Calculated properties

| crystal | space group | functional | result |
|---|---|---|---|
| Mo₃NbBa₂P₄ | P4₂/mcm | GGA-PBE | crystallographic density Dx 6.08 g/cc; E_hull (compound itself excluded from the hull) 50 meV/atom; cohesive energy 5.10 eV per atom; total density of states (TDOS) at EF 0.51 per eV per atom |
| cadmium pyroborate | P1̄ | r²SCAN | crystallographic density Dx 5.14 g/cc; E_hull (compound itself excluded from the hull) -3 meV/atom; cohesive energy 5.25 eV per atom |
| Sr3La4Cu7O21 | R3 | r²SCAN | crystallographic density Dx 6.73 g/cc; E_hull (compound itself excluded from the hull) 35 meV/atom; cohesive energy 5.06 eV per atom; total density of states (TDOS) at EF 0.22 per eV per atom |
| Ru₂ZrSiC | Cmcm | r²SCAN | crystallographic density Dx 7.84 g/cc; cohesive energy 6.68 eV per atom; total density of states (TDOS) at EF 0.37 per eV per atom |
| Mo3S6Br2 | Amm2 | r²SCAN+D4 | crystallographic density Dx 4.11 g/cc; E_hull (compound itself excluded from the hull) 70 meV/atom |
| Bi₂Th | P4/nmm | r²SCAN+rVV10 | crystallographic density Dx 11.34 g/cc; E_hull (compound itself excluded from the hull) -56 meV/atom; cohesive energy 4.53 eV per atom; total density of states (TDOS) at EF 0.35 per eV per atom |
| RuTcScSb | F4̄3m | r²SCAN | crystallographic density Dx 9.31 g/cc; E_hull (compound itself excluded from the hull) 190 meV/atom; cohesive energy 5.19 eV per atom; total density of states (TDOS) at EF 0.79 per eV per atom |
| PtYbSi | Pnma | r²SCAN | crystallographic density Dx 12.04 g/cc; E_hull (compound itself excluded from the hull) -62 meV/atom; cohesive energy 5.28 eV per atom; total density of states (TDOS) at EF 0.94 per eV per atom |
| TaTl₃S₄ | I4̄3m | r²SCAN+rVV10 | crystallographic density Dx 6.84 g/cc; E_hull (compound itself excluded from the hull) -34 meV/atom; cohesive energy 4.25 eV per atom |
| W₂O₂Se₅ | C2/c | r²SCAN+rVV10 | crystallographic density Dx 6.57 g/cc; E_hull (compound itself excluded from the hull) 268 meV/atom; cohesive energy 4.70 eV per atom |
| B2 iron rhodium | Pm3̄m | r²SCAN+rVV10 | crystallographic density Dx 9.94 g/cc; E_hull (compound itself excluded from the hull) -30 meV/atom; cohesive energy 5.60 eV per atom; total density of states (TDOS) at EF 0.84 per eV per atom |
| Rh3Ga4 | R-3m | r²SCAN | crystallographic density Dx 9.42 g/cc; E_hull (compound itself excluded from the hull) 33 meV/atom; cohesive energy 4.59 eV per atom; total density of states (TDOS) at EF 0.45 per eV per atom |
| Ra3CoScO6 | I4mm | r²SCAN | crystallographic density Dx 7.69 g/cc; cohesive energy 5.35 eV per atom |
| Sn₄PdRh₂Mg₂ | I4̄m2 | r²SCAN | crystallographic density Dx 7.44 g/cc; E_hull (compound itself excluded from the hull) 8 meV/atom; cohesive energy 3.98 eV per atom; total density of states (TDOS) at EF 0.47 per eV per atom |
| Sn₂RhNd | Cmcm | r²SCAN | crystallographic density Dx 8.78 g/cc; E_hull (compound itself excluded from the hull) 15 meV/atom; total density of states (TDOS) at EF 0.36 per eV per atom |
| Ni₂ThTb₂ | C2/m | BEEF-vdW | crystallographic density Dx 9.33 g/cc; total density of states (TDOS) at EF 1.16 per eV per atom |